PBE+D3(BJ) run on Ca₂Hg₃Si (No. 166) (remark: doubtful: the k-mesh, or the interpolation on it, may be too coarse) finished: density of states within about 0.2 eV of the Fermi level = 0.501 states/eV per atom
PET-MAD-S 1.6 (machine-learned potential) run on GaAl₆SbAs₆ (No. 8) finished: elastic Debye temperature = 353.1 K